DFT results

Within r²SCAN, Nb6FeAl2 (P-62m) is found to have a plasma frequency of 3.64 eV, a rms Fermi velocity of 3.81 ×10⁵ m/s, a resistivity times mean free path of 14.8 ×10⁻¹⁶ Ω m², a lowest plasma frequency of 2.26 eV, a highest plasma frequency of 5.44 eV and a resistivity times mean free path along best axis of 6.86 ×10⁻¹⁶ Ω m².